Calculated properties

formula	symmetry	functional	result
Rh4In3Sn	I4/mmm	r2SCAN	states at the Fermi level per eV per atom of its element (Rh 4d) 0.40; states at the Fermi level per eV per atom of its element (In 5s) 0.033; states at the Fermi level per eV per atom of its element (In 5p) 0.16; states at the Fermi level per eV per atom of its element (Sn 5s) 0.053; states at the Fermi level per eV per atom of its element (Sn 5p) 0.20
Ga1 V3	Cmcm, #63	r2SCAN	states at the Fermi level per eV per atom of its element (V 3d) 0.59; states at the Fermi level per eV per atom of its element (Ga 4s) 0.008; states at the Fermi level per eV per atom of its element (Ga 4p) 0.088
Pd3 Ti1 Zn2	P4/mmm, #123	r2SCAN	states at the Fermi level per eV per atom of its element (Ti 3d) 1.05; states at the Fermi level per eV per atom of its element (Pd 4d) 0.17; states at the Fermi level per eV per atom of its element (Zn 3d) 0.005
As1 Co1 Ge1	P21/c, #14	r2SCAN	states at the Fermi level per eV per atom of its element (Co 3d) 0.40; states at the Fermi level per eV per atom of its element (Ge 4s) 0.024; states at the Fermi level per eV per atom of its element (Ge 4p) 0.22; states at the Fermi level per eV per atom of its element (As 4s) 0.013; states at the Fermi level per eV per atom of its element (As 4p) 0.25
BaAl2Sb2	R-3m	r2SCAN+rVV10	states at the Fermi level per eV per atom of its element (Ba 5d) 0.069; states at the Fermi level per eV per atom of its element (Al 3p) 0.007; states at the Fermi level per eV per atom of its element (Sb 5s) 0.003; states at the Fermi level per eV per atom of its element (Sb 5p) 0.016
ScZrCd6	P-6m2	r2SCAN	states at the Fermi level per eV per atom of its element (Sc 3d) 1.06; states at the Fermi level per eV per atom of its element (Zr 4d) 1.06; states at the Fermi level per eV per atom of its element (Cd 4d) 0.010
Ag3 Ca4 Pt1	Pm, #6	r2SCAN	states at the Fermi level per eV per atom of its element (Ca 3d) 0.39; states at the Fermi level per eV per atom of its element (Pt 5d) 0.12; states at the Fermi level per eV per atom of its element (Ag 4d) 0.023
Ag2 Cl8 Hf1 K1	P-1, #2	r2SCAN+rVV10	states at the Fermi level per eV per atom of its element (Ag 4d) 0.28; states at the Fermi level per eV per atom of its element (Hf 5d) 0.007; states at the Fermi level per eV per atom of its element (Cl 3p) 0.13
Nb1 Ta5	Cmmm, #65	r2SCAN	states at the Fermi level per eV per atom of its element (Ta 5d) 1.09; states at the Fermi level per eV per atom of its element (Nb 4d) 1.00
Ca1 Sb1 Te2	P4/mmm, #123	r2SCAN+rVV10	states at the Fermi level per eV per atom of its element (Ca 3d) 0.020; states at the Fermi level per eV per atom of its element (Sb 5s) 0.024; states at the Fermi level per eV per atom of its element (Sb 5p) 0.92; states at the Fermi level per eV per atom of its element (Te 5s) 0.031; states at the Fermi level per eV per atom of its element (Te 5p) 0.14
B2 C1 Ni2 Tb1	I4/mmm, #139	r2SCAN	states at the Fermi level per eV per atom of its element (Tb 5d) 0.54; states at the Fermi level per eV per atom of its element (Ni 3d) 0.79; states at the Fermi level per eV per atom of its element (B 2p) 0.24; states at the Fermi level per eV per atom of its element (C 2p) 0.090
B2 Ga1 Ti2	Cmmm, #65	r2SCAN	states at the Fermi level per eV per atom of its element (Ti 3d) 0.66; states at the Fermi level per eV per atom of its element (Ga 4s) 0.007; states at the Fermi level per eV per atom of its element (Ga 4p) 0.12; states at the Fermi level per eV per atom of its element (B 2p) 0.048
Al3 Ni1 Y3	C2/m, #12	r2SCAN	states at the Fermi level per eV per atom of its element (Y 4d) 0.92; states at the Fermi level per eV per atom of its element (Ni 3d) 0.48; states at the Fermi level per eV per atom of its element (Al 3p) 0.40
Cr5 Mo4	I4/mmm, #139	r2SCAN	states at the Fermi level per eV per atom of its element (Mo 4d) 0.22; states at the Fermi level per eV per atom of its element (Cr 3d) 0.21
Mg1 Rh2 Sc2	P4/mbm, #127	r2SCAN	states at the Fermi level per eV per atom of its element (Sc 3d) 0.38; states at the Fermi level per eV per atom of its element (Rh 4d) 0.18
ScI2	P63mc	r2SCAN+rVV10	states at the Fermi level per eV per atom of its element (Sc 3d) 2.01; states at the Fermi level per eV per atom of its element (I 5p) 0.077
Ba4 O12 Pt3 Y1	C2/m, #12	r2SCAN	states at the Fermi level per eV per atom of its element (Ba 5d) 0.059; states at the Fermi level per eV per atom of its element (Y 4d) 0.022; states at the Fermi level per eV per atom of its element (Pt 5d) 1.02; states at the Fermi level per eV per atom of its element (O 2p) 0.38
Al5 Cu1 La1 Ni1	Imm2, #44	r2SCAN	states at the Fermi level per eV per atom of its element (La 5d) 0.54; states at the Fermi level per eV per atom of its element (La 4f) 0.087; states at the Fermi level per eV per atom of its element (Ni 3d) 0.26; states at the Fermi level per eV per atom of its element (Cu 3d) 0.079; states at the Fermi level per eV per atom of its element (Al 3p) 0.21
Ni2 Sc2 Sn1	Cmmm, #65	r2SCAN	states at the Fermi level per eV per atom of its element (Sc 3d) 0.61; states at the Fermi level per eV per atom of its element (Ni 3d) 0.38; states at the Fermi level per eV per atom of its element (Sn 5s) 0.041; states at the Fermi level per eV per atom of its element (Sn 5p) 0.47
BaRhSn	P4/nmm	r2SCAN	states at the Fermi level per eV per atom of its element (Ba 5d) 0.92; states at the Fermi level per eV per atom of its element (Rh 4d) 0.88; states at the Fermi level per eV per atom of its element (Sn 5s) 0.021; states at the Fermi level per eV per atom of its element (Sn 5p) 0.54
Ba2Au3Zn4Al	P-4m2	r2SCAN	states at the Fermi level per eV per atom of its element (Ba 5d) 0.85; states at the Fermi level per eV per atom of its element (Au 5d) 0.063; states at the Fermi level per eV per atom of its element (Zn 3d) 0.007; states at the Fermi level per eV per atom of its element (Al 3p) 0.71
Cd2 Pd1 Sr1	Cmcm, #63	r2SCAN	states at the Fermi level per eV per atom of its element (Sr 4d) 0.84; states at the Fermi level per eV per atom of its element (Pd 4d) 0.15; states at the Fermi level per eV per atom of its element (Cd 4d) 0.007
Cd1 Eu1 Pt1	Pnma, #62	r2SCAN	states at the Fermi level per eV per atom of its element (Eu 5d) 0.44; states at the Fermi level per eV per atom of its element (Eu 4f) 0.62; states at the Fermi level per eV per atom of its element (Pt 5d) 0.14; states at the Fermi level per eV per atom of its element (Cd 4d) 0.006
In2 Sr4 Zn1	R-3m, #166	r2SCAN	states at the Fermi level per eV per atom of its element (Sr 4d) 0.52; states at the Fermi level per eV per atom of its element (Zn 3d) 0.007; states at the Fermi level per eV per atom of its element (In 5s) 0.013; states at the Fermi level per eV per atom of its element (In 5p) 1.44
HfZr2NiCu2In3	Amm2	r2SCAN	states at the Fermi level per eV per atom of its element (Hf 5d) 0.70; states at the Fermi level per eV per atom of its element (Zr 4d) 0.86; states at the Fermi level per eV per atom of its element (Ni 3d) 0.22; states at the Fermi level per eV per atom of its element (Cu 3d) 0.15; states at the Fermi level per eV per atom of its element (In 5s) 0.008; states at the Fermi level per eV per atom of its element (In 5p) 0.17
Al1 Rh1 Ti2	I4/mmm, #139	r2SCAN	states at the Fermi level per eV per atom of its element (Ti 3d) 0.66; states at the Fermi level per eV per atom of its element (Rh 4d) 0.33; states at the Fermi level per eV per atom of its element (Al 3p) 0.20
In1 Mg1 Rh2	P4/mmm, #123	r2SCAN	states at the Fermi level per eV per atom of its element (Rh 4d) 0.48; states at the Fermi level per eV per atom of its element (In 5s) 0.022; states at the Fermi level per eV per atom of its element (In 5p) 0.18
Sn1 Yb1 Zn1	P63mc, #186	r2SCAN	states at the Fermi level per eV per atom of its element (Yb 5d) 0.22; states at the Fermi level per eV per atom of its element (Yb 4f) 0.49; states at the Fermi level per eV per atom of its element (Zn 3d) 0.005; states at the Fermi level per eV per atom of its element (Sn 5s) 0.005; states at the Fermi level per eV per atom of its element (Sn 5p) 0.11
Cu3 Hf2 Pd1	P4mm, #99	r2SCAN	states at the Fermi level per eV per atom of its element (Hf 5d) 0.62; states at the Fermi level per eV per atom of its element (Pd 4d) 0.10; states at the Fermi level per eV per atom of its element (Cu 3d) 0.068
Mo1 Pt1 Ti1 Zr1	F-43m, #216	r2SCAN	states at the Fermi level per eV per atom of its element (Zr 4d) 0.30; states at the Fermi level per eV per atom of its element (Ti 3d) 0.54; states at the Fermi level per eV per atom of its element (Mo 4d) 0.27; states at the Fermi level per eV per atom of its element (Pt 5d) 0.32
Ta2Mn	Cmcm	r2SCAN	states at the Fermi level per eV per atom of its element (Ta 5d) 0.36; states at the Fermi level per eV per atom of its element (Mn 3d) 0.27
Ag1 As2 Zr6	P-62m, #189	r2SCAN	states at the Fermi level per eV per atom of its element (Zr 4d) 0.91; states at the Fermi level per eV per atom of its element (Ag 4d) 0.14; states at the Fermi level per eV per atom of its element (As 4s) 0.008; states at the Fermi level per eV per atom of its element (As 4p) 0.12